First-principles data

We ran PBEsol+DMFT on Ni3InSnS2 [R-3m] (+1.5% biaxial strain in the (0001) plane) and found that its largest screened d-shell local moment in the paramagnetic phase is 0.056 μ_B, its max. d-shell μ_inst is 0.984 μ_B and its effective mass enhancement is 1.227.
When In2Pd12ZrHf [I4/mmm, no. 139] is calculated with GGA-PBEsol, the formation energy is -0.70 eV/atom.
We ran PBEsol+D3(BJ) on urea phase IV (CH4N2O) (P = 1 GPa) and found that its harmonic mean of the directional hole effective masses is 2.918 m0.
When Al3Fe4 [I4/mmm, no. 139] is calculated with r²SCAN, the average volume per atom is 12.7 Å^3/atom.